Simulation summary

PBE0 gives monoclinic Mg4ZnCdO6 (space group Pm) (-0.5% biaxial strain in the (001) plane) a calculated band gap of 4.90 eV.